r2SCAN predicts that Al on Ru's site in Ru [P63/mmc] (96-site supercell) has a Bader charge of Al of 2.00 e, a shortest Al-Ru distance of 2.67 Å, a displacement of Al off the lattice site of 0.00 Å, a coordination number of Al of 12, a relaxation volume of 0.6 Å³ and a lowest principal value of the elastic dipole tensor of 0.2 eV.

r²SCAN+rVV10 predicts that single magnesium atom on free-standing graphene with a V6 hexavacancy (one ring) (remark: this method missed its lab check) has a binding energy (at its deepest site, against the free atom, positive if bound) of 4.59 eV, an energy relative to bulk Mg (at its deepest site) of -2.78 eV and an energy relative to an adatom on the pristine sheet (at its deepest site) of -4.45 eV.

LAK on r²SCAN geometries gives a Ga atom (bonded to 4 O; 2.45 Å from the defect) at interstitial H (charge +1; as a hydroxyl; nearest metals In at 2.4 Å, Ga at 2.5 Å, Ga at 2.6 Å, Ga at 2.8 Å and Ga at 3.0 Å) in amorphous In-Ga-Zn oxide (In:Ga:Zn = 1:4:1) (remark: such values missed their lab check; a learned potential made the glass) a quadrupole coupling C_Q of ⁷¹Ga of -10.8 MHz.

B2GP-PLYP-D3(BJ)//ωB97X-D3(BJ) gives the dissociation of an isolated IO2 molecule into IO and O⁻ upon capture of a free electron (remark: not checked against measurements) a thermochemical threshold energy at 0 K of 1.19 eV.

r²SCAN+rVV10 predicts that hexafluoroacetylacetone (enol) adsorbed on bare β-Mo2N(001) (coverage 0.69 per nm², intact) (remark: the surface is metastable, as it has a lower form) has a net Bader charge on the adsorbate of -1.56 e and a work function change on adsorption of 0.56 eV.

transition-state theory with Eckart tunneling on ωB97M-V//ωB97X-D3(BJ) gives the metathesis reaction TiI4 + Al(CH3)3 → Ti(CH3)I3 + Al(CH3)2I in the gas phase (remark: not checked against measurements; one step's saddle wasn't found in DFT; overstated, as the saddle lies below the reactants) a log10 of the reaction probability per collision (100 °C, high-pressure limit) of -5.7, a log10 of the reaction probability per collision (200 °C, high-pressure limit) of -5.5, a log10 of the reaction probability per collision (300 °C, high-pressure limit) of -5.4 and a log10 of the reaction probability per collision (400 °C, high-pressure limit) of -5.3.

rev-vdW-DF2//r²SCAN+rVV10 predicts that the reaction SiH2Cl* → SiHCl* + H* (decomposition of an adsorbed fragment; the group's H moves to a surface Si atom that is three or more bonds from its site, and its Si atom bonds to a surface Si atom that is two bonds from its site) at the two atoms of one dimer (Si-SiH2Cl and Si-Cl) on otherwise clean 2×1-reconstructed Si(001) under an in-plane strain of +3.0% (slab model with a 2.51 nm² lateral cell) (remark: not checked against measurements; a bare dimer is flat rather than buckled in some state; on this stretched face a flat dimer may be lower) has a reaction energy of -0.78 eV and a reaction energy (to the product, at the best site found) of -0.64 eV.

RPBE-D3//r²SCAN+rVV10 gives AlEt3 adsorbed on bare anatase TiO2(101) (coverage 0.86 per nm², intact) (remark: not checked against measurements; counts from the monomer, though the vapour can be largely dimers; at best metastable, as a reacted form is lower in r2SCAN+rVV10) an adsorption energy (negative if bound) of -1.77 eV.

r²SCAN+rVV10 predicts that the reaction O-H* + SiH(NMe2)3 → O-SiH(NMe2)2* + HNMe2 (SiH(NMe2)3 = tris(dimethylamino)silane) on methylated amorphous SiO2 as a model for SiOCH, with 2.8 Si–CH3 nm⁻² and 1.4 OH nm⁻² (1.45 nm² of surface per supercell) (remark: not checked against measurements; one patch of a glass that a learned potential made; the gaseous product is hardly bound there; the slab may have a lower form) has a reaction energy (from the separated reactants to the adsorbed products) of -0.68 eV.

PBEsol predicts that the band of the torsion of SH bonded to Zn (mixed with the bend of SH bonded to three Zn; the higher in wavenumber of 2 such; one mode per cell) on zinc-blende ZnS(110), with one H2S for each top Zn, a third of them split into SH and H (1.2 nm² cell) has a harmonic wavenumber of 489 cm-1.

harmonic transition-state theory on optB88-vdW//rev-vdW-DF2 predicts that the reaction TiI4* + SiH3* → TiI3* + SiH3I* on Si-terminated TiSi(210) (axes b < c < a) (remark: the same calculation in rev-vdW-DF2 missed its lab check on barriers; close to its periodic image, so may depend on the cell's size) has a log10 of the forward rate constant in s⁻¹ (200 °C, per site at unit coverages) of 8.8, a log10 of the forward rate constant in s⁻¹ (300 °C, per site at unit coverages) of 9.5, a log10 of the forward rate constant in s⁻¹ (400 °C, per site at unit coverages) of 10.0 and a log10 of the backward rate constant in s⁻¹ (300 °C, per site at unit coverages) of 8.7.

r2SCAN predicts that an O vacancy near the interface of amorphous HfO2 on amorphous In3GaZn2O8 (6.0 Å into the amorphous HfO2 from interface 2, total charge +1, reaction: H in the O vacancy → the vacancy + H on a nearby anion) (remark: one path at one site in one model; may include a change elsewhere in the stack; a lower spin state wasn't relaxed; not checked against measurements) has a forward barrier of 2.85 eV.

ωB97M-V//ωB97X-D3(BJ) predicts that the gas-phase dissociation InH3(PH3)⁺ (in loosely held pieces) → InH3⁺ (as loosely held pieces) + PH3 (remark: not checked against measurements) has a dissociation energy at 0 K of 2.56 eV.

ωB97M-V//ωB97X-D3(BJ) predicts that the gas-phase dissociation W(CO)4(OH2)⁺ → W(CO)4⁺ + H2O (remark: not checked against measurements; far from the other functionals) has a dissociation energy at 0 K of 1.85 eV.

r²SCAN with spin–orbit coupling predicts that PdY [Cmcm] (r²SCAN meta-GGA geometry, axes labelled b, c, a from longest to shortest) has a ballistic conductance per area (across the (001) plane) of 0.724 ×10¹⁵ S/m², a ballistic conductance per area (across the (100) plane) of 0.565 ×10¹⁵ S/m², a ballistic conductance per area (across the (010) plane) of 0.403 ×10¹⁵ S/m², a ballistic conductance per area (across the (110) plane) of 0.568 ×10¹⁵ S/m², a ballistic conductance per area (across the (101) plane) of 0.681 ×10¹⁵ S/m² and a ballistic conductance per area (across the (011) plane) of 0.682 ×10¹⁵ S/m².

r2SCAN predicts that WC [P-6m2] (WC-type structure, in tension along [2-1-10], other stresses relaxed) has a distance between the W-C neighbours that the load stretches most (at 0% tensile strain) of 2.199 Å, a distance between the W-C neighbours that the load stretches most (at 1% tensile strain) of 2.205 Å, a distance between the W-C neighbours that the load stretches most (at 2.5% tensile strain) of 2.215 Å, a distance between the W-C neighbours that the load stretches most (at 5% tensile strain) of 2.231 Å, a distance between the W-C neighbours that the load stretches most (at 7.5% tensile strain) of 2.250 Å and a distance between the W-C neighbours that the load stretches most (at 10% tensile strain) of 2.270 Å.